crystal & system & functional & remark & result \\
\hline
step in which adsorbed HCOOH and adsorbed F react to give adsorbed HCOO and adsorbed HF on Ir(100) & - & harmonic transition-state theory on r²SCAN+rVV10//rev-vdW-DF2 & the same calculation in rev-vdW-DF2 missed its lab check on barriers & common logarithm of the rate constant of the back reaction in s⁻¹ per site, at 300 °C and unit coverages 8.4 \\
the reaction ScCp2Cl* → Sc(cyclo[CCHCHCHCH])CpCl* + H* on Al/Sc-terminated Al3Sc(111) & - & harmonic transition-state theory on RPBE//rev-vdW-DF2 & an adsorbate's ring lies on the surface, and has nearly left its metal & common logarithm of the rate constant of the back reaction in s⁻¹ per site, at 300 °C and unit coverages 1.6 \\
reaction Co(tmeda)Cl2* → Co(CH3N(CH3)CH2CHN(CH3)CH3)Cl2* + H* on Si-terminated CoSi2(111) & tmeda: tetramethylethylenediamine & harmonic transition-state theory on RPBE//rev-vdW-DF2 & a bond is so stretched that an adsorbate may be little more than its pieces; the barrier may be far too high, as the path may not begin at the reactant's lowest pose; only an estimate, as no saddle converged & common logarithm of the rate constant of the back reaction in s⁻¹ per site, at 300 °C and unit coverages 5.6 \\
reaction Co(iPr-amd)2* → Co(iPr-amd)* + iPr-amd* on Co/Si-terminated CoSi(100) & iPr-amd: N,N'-diisopropylacetamidinate & harmonic transition-state theory on r²SCAN+rVV10//rev-vdW-DF2 & the same calculation in rev-vdW-DF2 missed its lab check on barriers; the energy of spin polarization is rev-vdW-DF2's; close to its periodic image, so may depend on the cell's size; may be bound too weakly, as this method favours another spin; no saddle was found on the path; the slab's lower magnetic state isn't used & common logarithm of the rate constant of the back reaction in s⁻¹ per site, at 300 °C and unit coverages 4.6; log10 of the reactive sticking probability at 300 °C 0.0 \\
reaction NiCp(NO)* → Ni(NO)* + (Cp)* on Al-terminated NiAl(100) & - & harmonic transition-state theory on rev-vdW-DF2 & this method missed its lab check on barriers; it probably has a faster way to split; no saddle, and the path may rise further & common logarithm of the rate constant of the back reaction in s⁻¹ per site, at 300 °C and unit coverages 6.8; log10 of the reactive sticking probability at 300 °C 0.0 \\
the reaction Al(CH3CH(CH2)CH3)3Cl* → Al(CH3CH(CH2)CH3)3* + Cl* on Al-terminated RuAl(100) & - & harmonic transition-state theory on optB88-vdW//rev-vdW-DF2 & the same calculation in rev-vdW-DF2 missed its lab check on barriers & common logarithm of the rate constant of the back reaction in s⁻¹ per site, at 300 °C and unit coverages 5.7 \\
RhCl(CO)* dissociation into RhCl* and CO* on O-precovered Rh(211) (15.0 O/nm²) & lateral cell area: 1.07 nm² & harmonic transition-state theory on r²SCAN+rVV10//rev-vdW-DF2 & the same calculation in rev-vdW-DF2 missed its lab check on clean surfaces' barriers; the surface itself rearranges; the layer rearranges into a higher form than its reference, and a lower one may exist; an adsorbed state may be short-lived; the search may have missed a lower arrangement of the layer; the slab's lower magnetic state isn't used & common logarithm of the rate constant of the back reaction in s⁻¹ per site, at 300 °C and unit coverages -2.9 \\
decomposition of surface-bound SiH$_3$Cl to surface-bound SiH$_2$Cl and H on Si-terminated MnP-type RhSi(011) (b < a < c) bearing a Cl precoverage of 8.8 per nm² & lateral cell area: 1.58 nm² & harmonic transition-state theory on r²SCAN+rVV10//rev-vdW-DF2 & the same calculation in rev-vdW-DF2 missed its lab check on clean surfaces' barriers; the layer rearranges into a higher form than its reference, and a lower one may exist; an adsorbed state may be short-lived & common logarithm of the rate constant of the back reaction in s⁻¹ per site, at 300 °C and unit coverages -0.7 \\
decomposition of chemisorbed OH into hydrogen and oxygen adatoms on Ru(10$\bar{1}$5) pre-covered with 8.9 oxygen atoms per nm² & lateral cell area: 1.35 nm² & harmonic transition-state theory on RPBE//rev-vdW-DF2 & the layer rearranges into a higher form than its reference, and a lower one may exist; the barrier may be too high, as the path starts above the reactants' lowest state; the search may have missed a lower arrangement of the layer & common logarithm of the rate constant of the back reaction in s⁻¹ per site, at 300 °C and unit coverages 8.0 \\
splitting of surface-bound BI into adsorbed boron and iodine atoms on Mo(111) & - & harmonic transition-state theory on r²SCAN+rVV10//rev-vdW-DF2 & the same calculation in rev-vdW-DF2 missed its lab check on barriers; no saddle, as the path falls straight to the products; a reactant or product has no intact minimum & common logarithm of the rate constant of the back reaction in s⁻¹ per site, at 300 °C and unit coverages -41.6 \\
reaction Ni(tmeda)Cl2* + Al(CH3)3* → Ni(tmeda)Cl* + Al(CH3)3Cl* on Ni(111) & tmeda: tetramethylethylenediamine & harmonic transition-state theory on rev-vdW-DF2 & this method missed its lab check on barriers; a bond is so stretched that an adsorbate may be little more than its pieces; the path may rise further; only an estimate, as no saddle converged & common logarithm of the rate constant of the back reaction in s⁻¹ per site, at 300 °C and unit coverages 5.2 \\
reaction Mo(cyclo[CCHCHCHCH])(Cp)* → Mo(Cp)* + cyclo[CCHCHCHCH]* on Mo/Si-terminated tetragonal MoSi2(110) & - & harmonic transition-state theory on r²SCAN+rVV10//rev-vdW-DF2 & the same calculation in rev-vdW-DF2 missed its lab check on barriers; the saddle has no imaginary mode on a rigid slab & common logarithm of the rate constant of the back reaction in s⁻¹ per site, at 300 °C and unit coverages 8.6 \\
the reaction Hf(N(CH3)2)Cp(NH)* + H* → HfCp(NH)* + HN(CH3)2* on Hf/N-terminated HfN(100) & - & harmonic transition-state theory on r²SCAN+rVV10//rev-vdW-DF2 & the same calculation in rev-vdW-DF2 missed its lab check on barriers & common logarithm of the rate constant of the back reaction in s⁻¹ per site, at 300 °C and unit coverages 8.2 \\
the reaction SiH2I2* → SiH2I* + I* on Si-terminated NbSi2(10-12) precovered with 13.7 Si per nm² & 1.53 nm² cell & harmonic transition-state theory on rev-vdW-DF2 & this method missed its lab check on clean surfaces' barriers; the surface itself rearranges; the layer has a lower arrangement that the search missed & common logarithm of the rate constant of the back reaction in s⁻¹ per site, at 300 °C and unit coverages 1.2 \\
MoO$_2$* → MoO* + O* on Si-terminated Mo$_3$Si(110) with 14.8 Si/nm² preadsorbed & lateral cell area: 1.35 nm² & harmonic transition-state theory on rev-vdW-DF2 & this method missed its lab check on clean surfaces' barriers; the surface itself rearranges; an adsorbed state may be short-lived; the layer has a lower arrangement that the search missed; the saddle has no imaginary mode on a rigid slab; a lower path, on which other bonds change too, may exist; the barrier may be too low, as DFT didn't follow the whole path & common logarithm of the rate constant of the back reaction in s⁻¹ per site, at 300 °C and unit coverages 0.3 \\
reaction Co(tmeda)(C2H5)Cl* → Co(tmeda)(C2H4)Cl* + H* on Co(0001) & tmeda: tetramethylethylenediamine & harmonic transition-state theory on RPBE//rev-vdW-DF2 & a bond is so stretched that an adsorbate may be little more than its pieces; the barrier may be far too high, as the path may not begin at the reactant's lowest pose; further bonds break past the saddle & common logarithm of the rate constant of the back reaction in s⁻¹ per site, at 300 °C and unit coverages -3.9 \\